Simulation summary

- Y6Ti17O43 (F-43m): r2SCAN, with faces that a learned potential relaxed and DFT didn't E_f (5 nm NP, from slabs relaxed by MLIP, not DFT) -3.320 eV per atom
- TiVO4 (P4_2/m): r2SCAN, with faces that a learned potential relaxed and DFT didn't E_f (5 nm NP, from slabs relaxed by MLIP, not DFT) -2.837 eV per atom
- Si4N5 (C2/m): r2SCAN, with faces that a learned potential relaxed and DFT didn't E_f (5 nm NP, from slabs relaxed by MLIP, not DFT) -0.964 eV per atom
- La3Mg2Si3 (P6_3/mcm), face: (0 0 1): r2SCAN+rVV10, with faces that a learned potential relaxed and DFT didn't E_f (5 nm NP, from slabs relaxed by MLIP, not DFT) -0.313 eV per atom
- TiO2 (I4/m): r2SCAN, with faces that a learned potential relaxed and DFT didn't E_f (5 nm NP, from slabs relaxed by MLIP, not DFT) -3.195 eV per atom
- Rb2SnTe3 (C2/m): r2SCAN+rVV10, with faces that a learned potential relaxed and DFT didn't E_f (5 nm NP, from slabs relaxed by MLIP, not DFT) -0.749 eV per atom
- KGaTi3O8 (P2/m): r2SCAN, with faces that a learned potential relaxed and DFT didn't E_f (5 nm NP, from slabs relaxed by MLIP, not DFT) -2.873 eV per atom
- Fe5Sb4 (I4/m): r2SCAN, with faces that a learned potential relaxed and DFT didn't E_f (5 nm NP, from slabs relaxed by MLIP, not DFT) 0.226 eV per atom
- Ga3CrO6 (I-4m2): r2SCAN+U, with faces that a learned potential relaxed and DFT didn't E_f (5 nm NP, from slabs relaxed by MLIP, not DFT) -2.093 eV per atom
- Li12SiCl16 (I-43m), face: (1 0 0): r2SCAN, with faces that a learned potential relaxed and DFT didn't E_f (5 nm NP, from slabs relaxed by MLIP, not DFT) -1.868 eV per atom
- Ba4IrO6 (R-3c): r2SCAN, with faces that a learned potential relaxed and DFT didn't E_f (5 nm NP, from slabs relaxed by MLIP, not DFT) -2.251 eV per atom
- tantalum(V) oxide (Ta2O5) (C2/m): r2SCAN, with faces that a learned potential relaxed and DFT didn't E_f (5 nm NP, from slabs relaxed by MLIP, not DFT) -2.925 eV per atom
- K2CuCrF6 (Fm-3m): r2SCAN+U, with faces that a learned potential relaxed and DFT didn't E_f (5 nm NP, from slabs relaxed by MLIP, not DFT) -2.689 eV per atom
- Sr6Zn3Ga2Ge2Se16 (I2_13): r2SCAN+rVV10, with faces that a learned potential relaxed and DFT didn't E_f (5 nm NP, from slabs relaxed by MLIP, not DFT) -1.219 eV per atom
- LaInSb (P4/nmm): r2SCAN+rVV10, with faces that a learned potential relaxed and DFT didn't E_f (5 nm NP, from slabs relaxed by MLIP, not DFT) -0.800 eV per atom
- Fe4Co2GaBi2 (Cmcm): r2SCAN, with faces that a learned potential relaxed and DFT didn't E_f (5 nm NP, from slabs relaxed by MLIP, not DFT) 0.270 eV per atom